The (1-10) surface of Zr3SnO8 (space group P1) (on: cation) was studied in DFT-r2SCAN (remark: with the H2O and NH3 split), where its adsorption energy difference (H₂O minus NH₃) at a metal or metalloid cation site equals -0.24 eV.

Within DFT-r2SCAN, the (010) face of orthorhombic Sr₂La₂O₅ (space group Cmce) (on: cation) (remark: with the H2O and NH3 split) is found to have an adsorption energy difference (H₂O minus NH₃) at a metal or metalloid cation site of -0.82 eV.

The (110) face of orthorhombic Ba₂Sc₂O₅ (space group Ima2) (on: cation) was studied in DFT-r2SCAN (remark: with the H2O and NH3 split), where its adsorption energy difference (H₂O minus NH₃) at a metal or metalloid cation site equals -0.91 eV.

Within r²SCAN+U, the (100) face of orthorhombic LuVO₃ (space group Pnma) (on: cation) (remark: with the H2O and NH3 split) is found to have an adsorption energy difference (H₂O minus NH₃) at a metal or metalloid cation site of -0.45 eV.

Within DFT-r2SCAN, the (211) surface of Gd2Sn2O7 (space group Fd-3m) (remark: with the H2O and NH3 split) is found to have an adsorption energy difference (H₂O minus NH₃) at a metal or metalloid cation site of -0.20 eV.